| Crystal | Symmetry | Case | Theory | Remark | Result |
|---|---|---|---|---|---|
| HgCu₂Br₃I | #8 | neutral Br vacancy (site 1 of 2), 35-atom cell, chemical potentials of the pure elements | r²SCAN+D4 | doubtful: it includes the strain energy of another functional's geometry | formation energy E_f 1.9 eV |
| magnesium zinc telluride (MgZn₂Te₃) | #119 | (100) surface, thickness t = 10.9 Å | MS0 | - | EA 3.4 eV |
| Fe₄CoAl₅ intermetallic | #123 | Mn atom occupying a Co lattice site, 1 in every 4 substituted | PET-OMat-S (machine-learned potential) | - | substitutional energy 0.7 eV |
| CrAl intermetallic | #62 | - | DFT-LDA | - | maximum atom-resolved spin moment 0.000 μ_B |